Formula  Symmetry  System  Functional  Remark  Result
AlC2SnTi4  P-6m2, No. 187  -  HSE12s  -  calculated band gap 0.00 eV
CdO6Sn2Zn  R3, No. 146  -  HSE06@PBE  -  calculated band gap 2.62 eV
MoP2  Cmc21, No. 36  In_Mo, 1 in 12  r2SCAN+rVV10  -  substitution energy 4.36 eV
CuMgSb  Pnma, No. 62  Bi_Sb, 1 in 16  PBEsol  -  substitution energy 0.52 eV
In5Pd6Zn  C2/m, No. 12  -  r2SCAN+rVV10  -  density of states within about 0.4 eV of the Fermi level 0.330 states/eV per atom
As3Pd2Sr3  Cmcm, No. 63  -  r2SCAN+rVV10  -  density of states within about 0.4 eV of the Fermi level 0.351 states/eV per atom
Ba2CuO3  Immm, No. 71  F_O (next to 2 Cu), 1 in 15  r2SCAN  -  lattice constant a 3.777 Å; lattice constant b 4.261 Å; lattice constant c 12.90 Å; mean distance from the doped site to its 2 nearest neighbours 2.329 Å; change in volume per atom 1.656 %
C5Nb2Ta2Ti  R3m, No. 160  Hf_Nb (site 2 of 2), 1 in 8  LDA  doubtful: it includes the strain energy of another functional's geometry  substitution energy -0.66 eV
(100) GaMgNO surface  Pca21, No. 29  11.2 Å film  LDA  -  electron affinity 3.71 eV
(100) HfMoO8V2 surface  Cmm2, No. 35  9.8 Å film  LDA  -  net moment 0.15 μB/atom
AsGa4InP4  Cm, No. 8  Zn_Ga (site 3 of 4), 1 in 12  r2SCAN  -  lattice constant a 13.08 Å; lattice constant b 3.926 Å; lattice constant c 9.672 Å; mean distance from the doped site to its 4 nearest neighbours 2.371 Å; change in volume per atom -0.251 %
ZrSn2Se6  P-3m1  Sb substituting for Se (site 3 of 3), 1 in 24  rev-vdW-DF2  doubtful: it includes the strain energy of another functional's geometry  substitution energy 1.40 eV
AgInSSe  I212121, No. 24  -  PBEsol+D3(BJ)  -  calculated gap between filled and empty levels 0.154 eV
YScRhPt  P4mm  (110) surface, 11.7 Å film  LDA  -  work function 3.88 eV
(110) Al4PdSi surface  I41/amd, No. 141  10.5 Å film  PBEsol  doubtful  density of states within about 0.2 eV of the Fermi level 0.363 states/eV per atom
MgO6W2  Pmn21, No. 31  Li_Mg, 1 in 4  r2SCAN  -  lattice constant a 7.461 Å; lattice constant b 5.362 Å; lattice constant c 5.154 Å; mean distance from the doped site to its 6 nearest neighbours 2.340 Å; change in volume per atom -0.233 %